Calculated properties

r2SCAN+rVV10 run on K3 Sc2 Se6 V1 (space group C2/m, no. 12) finished: potassium 3p occupation number per atom = 6.0, normalized first moment of the occupied K 3p projected density of states about the VBM = -13.76 eV, scandium 3d occupation number per atom = 1.6, vanadium 3d occupation number per atom = 3.5, normalized first moment of the occupied V 3d projected density of states about the VBM = -1.37 eV, selenium 4p occupation number per atom = 4.9
DFT-r2SCAN run on Cu1 O1 S1 Sb1 (space group Pbcm, no. 57) finished: oxygen 2p occupation number per atom = 5.0, normalized first moment of the occupied O 2p projected density of states about the VBM = -5.70 eV, sulfur 3p occupation number per atom = 4.8, normalized first moment of the occupied S 3p projected density of states about the VBM = -3.98 eV
r2SCAN+U run on Rb2Co(H2P2O7)2·2H2O (space group P-1, no. 2) finished: rubidium 4p occupation number per atom = 6.0, normalized first moment of the occupied Rb 4p projected density of states about the VBM = -9.07 eV, cobalt 3d occupation number per atom = 7.2, normalized first moment of the occupied Co 3d projected density of states about the VBM = -1.96 eV, hydrogen 1s occupation number per atom = 0.4, normalized first moment of the occupied H 1s projected density of states about the VBM = -7.99 eV
DFT-r2SCAN run on Rh5Zn4Ga (space group P4/mmm) finished: rhodium 4d occupation number per atom = 8.6, band center ε_4d − EF of occupied Rh states = -2.09 eV, zinc 3d occupation number per atom = 10, band center ε_3d − EF of occupied Zn states = -6.74 eV, gallium 4s occupation number per atom = 1.0, band center ε_4s − EF of occupied Ga states = -7.47 eV